DFT results

[DFT (r2SCAN)] YV6Ge6 (yttrium vanadium germanide) (P6/mmm): reflectance (λ = 450 nm) = 44 %, reflectance (λ = 550 nm) = 45 %, reflectance (λ = 633 nm) = 48 %, reflectance (λ = 650 nm) = 49 %
[DFT (r2SCAN)] LaNiIrSnP (P4/nmm): reflectance (λ = 450 nm) = 47 %, reflectance (λ = 550 nm) = 43 %, reflectance (λ = 633 nm) = 49 %, reflectance (λ = 650 nm) = 50 %
[DFT (r2SCAN)] intermetallic Ba3Cu2Al7 (R-3m): reflectance (λ = 450 nm) = 56 %, reflectance (λ = 550 nm) = 61 %, reflectance (λ = 633 nm) = 61 %, reflectance (λ = 650 nm) = 61 %
[DFT (r2SCAN)] intermetallic WPd6Ag (P4/mmm): reflectance (λ = 450 nm) = 65 %, reflectance (λ = 550 nm) = 68 %, reflectance (λ = 633 nm) = 67 %, reflectance (λ = 650 nm) = 68 %
[DFT (r2SCAN)] intermetallic Ca2Ni4ZnSn3 (P-4m2): reflectance (λ = 450 nm) = 46 %, reflectance (λ = 550 nm) = 56 %, reflectance (λ = 633 nm) = 59 %, reflectance (λ = 650 nm) = 60 %
[DFT (r2SCAN)] intermetallic YAu2Zn (Pnma): reflectance (λ = 450 nm) = 52 %, reflectance (λ = 550 nm) = 56 %, reflectance (λ = 633 nm) = 60 %, reflectance (λ = 650 nm) = 62 %
[DFT (r2SCAN)] intermetallic HfCo2Ga3 (P6/mmm): reflectance (λ = 450 nm) = 42 %, reflectance (λ = 550 nm) = 44 %, reflectance (λ = 633 nm) = 51 %, reflectance (λ = 650 nm) = 52 %
[DFT (r2SCAN)] intermetallic Ti5MnGa2 (I4/mmm): reflectance (λ = 450 nm) = 55 %, reflectance (λ = 550 nm) = 53 %, reflectance (λ = 633 nm) = 52 %, reflectance (λ = 650 nm) = 53 %
[DFT (r2SCAN)] intermetallic LiSrGa (I4/mmm): reflectance (λ = 450 nm) = 54 %, reflectance (λ = 550 nm) = 52 %, reflectance (λ = 633 nm) = 55 %, reflectance (λ = 650 nm) = 56 %
[DFT (r2SCAN)] ZnAl14Si (Amm2): reflectance (λ = 450 nm) = 91 %, reflectance (λ = 550 nm) = 91 %, reflectance (λ = 633 nm) = 91 %, reflectance (λ = 650 nm) = 91 %
[DFT (r2SCAN)] Cu2Si2As3P (C2): reflectance (λ = 450 nm) = 32 %, reflectance (λ = 550 nm) = 17 %, reflectance (λ = 633 nm) = 22 %, reflectance (λ = 650 nm) = 28 %
[DFT (r2SCAN)] intermetallic CaAgAu (Imm2): reflectance (λ = 450 nm) = 64 %, reflectance (λ = 550 nm) = 70 %, reflectance (λ = 633 nm) = 65 %, reflectance (λ = 650 nm) = 62 %
[DFT (r2SCAN)] intermetallic HfPt6Zn5 (Cmmm): reflectance (λ = 450 nm) = 52 %, reflectance (λ = 550 nm) = 52 %, reflectance (λ = 633 nm) = 52 %, reflectance (λ = 650 nm) = 52 %
[DFT (r2SCAN)] MnCoB2 (Pmc21): reflectance (λ = 450 nm) = 49 %, reflectance (λ = 550 nm) = 56 %, reflectance (λ = 633 nm) = 58 %, reflectance (λ = 650 nm) = 58 %
[DFT (r2SCAN)] BaPtSn4 (Cmcm): reflectance (λ = 450 nm) = 60 %, reflectance (λ = 550 nm) = 62 %, reflectance (λ = 633 nm) = 66 %, reflectance (λ = 650 nm) = 66 %
[DFT (r2SCAN)] Zr3ZnN (zirconium zinc nitride) (Cmcm): reflectance (λ = 450 nm) = 45 %, reflectance (λ = 550 nm) = 52 %, reflectance (λ = 633 nm) = 55 %, reflectance (λ = 650 nm) = 55 %
[DFT (r2SCAN)] intermetallic ZrIrSn (P-62m): reflectance (λ = 450 nm) = 53 %, reflectance (λ = 550 nm) = 50 %, reflectance (λ = 633 nm) = 48 %, reflectance (λ = 650 nm) = 47 %
[DFT (r2SCAN)] Ca2Ni3Ge2 (calcium nickel germanide) (Pmma): reflectance (λ = 450 nm) = 51 %, reflectance (λ = 550 nm) = 50 %, reflectance (λ = 633 nm) = 56 %, reflectance (λ = 650 nm) = 57 %
[DFT (r2SCAN)] intermetallic Sc3RuIr2 (P-3m1): reflectance (λ = 450 nm) = 36 %, reflectance (λ = 550 nm) = 45 %, reflectance (λ = 633 nm) = 59 %, reflectance (λ = 650 nm) = 60 %
[DFT (r2SCAN)] intermetallic La2IrZn16 (R3m): reflectance (λ = 450 nm) = 61 %, reflectance (λ = 550 nm) = 63 %, reflectance (λ = 633 nm) = 63 %, reflectance (λ = 650 nm) = 63 %
[DFT (r2SCAN)] PdCuAl3 (Cmc21): reflectance (λ = 450 nm) = 64 %, reflectance (λ = 550 nm) = 64 %, reflectance (λ = 633 nm) = 63 %, reflectance (λ = 650 nm) = 62 %
[DFT (r2SCAN)] intermetallic Sc4RuIr2Sn (R-3m): reflectance (λ = 450 nm) = 40 %, reflectance (λ = 550 nm) = 42 %, reflectance (λ = 633 nm) = 51 %, reflectance (λ = 650 nm) = 52 %
[DFT (r2SCAN)] intermetallic Rh4In3Sn (I4/mmm): reflectance (λ = 450 nm) = 44 %, reflectance (λ = 550 nm) = 47 %, reflectance (λ = 633 nm) = 45 %, reflectance (λ = 650 nm) = 46 %
[DFT (r2SCAN)] intermetallic ZrTiPd4 (Cmcm): reflectance (λ = 450 nm) = 52 %, reflectance (λ = 550 nm) = 49 %, reflectance (λ = 633 nm) = 50 %, reflectance (λ = 650 nm) = 51 %